Calculated properties

Within DFT (r2SCAN), LiZnPO4 (R3) is found to have an electron band mass of 0.54 m0.
Within r2SCAN+rVV10, Cs3K3CaBr8 (R-3m, No. 166) is found to have an electron band mass of 0.44 m0.
K4OsO4 (C2/m, No. 12) was studied in DFT (r2SCAN), where its electron band mass equals 15.00 m0.
C10H13ClN2O4S (C2/m) was studied in r2SCAN+rVV10, where its electron band mass equals 7.20 m0.
ZrVO4 (Cmmm, No. 65) was studied in r2SCAN+U, where its electron band mass equals 1.20 m0.
Within DFT (r2SCAN), Sr2ScRuO6 (C2/m, No. 12) is found to have an electron band mass of 0.78 m0.
Na3Pu2SbTe6 (C2/m) was studied in r2SCAN+rVV10, where its electron band mass equals 14.00 m0.
Within r2SCAN+rVV10, BiInS2 (R3m, No. 160) is found to have an electron band mass of 0.37 m0.
Ba3ReO5Cl2 (Cmcm, No. 63) was studied in DFT (r2SCAN), where its electron band mass equals 13.00 m0.
CdAl2Se2S2 (C2, No. 5) was studied in DFT (r2SCAN), where its electron band mass equals 0.26 m0.
Within r2SCAN+U, FeGe(BO3)2 (P-1, No. 2) is found to have an electron band mass of 5.90 m0.
CaAu(SeO3)2 (C2/c) was studied in DFT (r2SCAN), where its electron band mass equals 13.00 m0.